DFT results

At the r2SCAN level, Mg impurity at the coincidence interface of (111)-oriented Cu and (0001)-oriented Ru (most stable site, one solute atom per 0.72 nm², matched at 13:12 surface cells, rotated by 16.1°, Ru strained by -2.7% and -2.7%) (remark: an idealized interface, with no sites tried inside the Ru) shows a distance from the Mg solute to the nearest Cu atom of 2.47 Å, a distance from the Mg solute to the nearest Ru atom of 2.61 Å, a Bader charge of the Mg solute of 1.59 e and a V_Voronoi of the Mg solute of 12.9 Å3.
At the r2SCAN level, Mg at the coincidence interface of Cu(111) with Ta-terminated WC-type TaN(0001) (most stable site, one solute atom per 0.66 nm², matched at 4:3 surface cells, rotated by 30°, TaN strained by -0.6% and -0.6%) (remark: an idealized interface, with no sites tried inside the TaN) shows a distance from the Mg solute to the nearest Cu atom of 2.54 Å, a Bader charge of the Mg solute of 1.59 e and a V_Voronoi of the Mg solute of 12.2 Å3.